Computed values

| compound | space group | system | method | ionization energy [eV] |
|---|---|---|---|---|
| (101) Cs2SCl4Br2 surface | I4/mmm | 11.9 Å slab | DFT-PBEsol | 6.09 |
| (100) Sc2InN3 surface | Pmmn | 9.6 Å slab | HSE12 | 4.57 |
| (11-20) LiBa2AgP2 surface | P-6m2 | 8.9 Å slab | hybrid DFT (HSE06) | 3.36 |
| (100) LiBaGaP2 surface | C2/m | 10.8 Å slab | r2SCAN+D3(BJ)-ATM | 3.35 |
| (100) AgZn2GaO4 surface | I-42m | 12.0 Å slab | hybrid DFT (HSE06) | 7.63 |
| (010) SrHOI surface | Pnma | 10.5 Å slab | r2SCAN+D3(BJ) | 5.37 |
| (100) BaAl2S4 surface | I422 | 11.5 Å slab | BEEF-vdW | 6.41 |
| (010) Ti2HgBr4 surface | C2/m | 6.9 Å slab | HISS | 5.01 |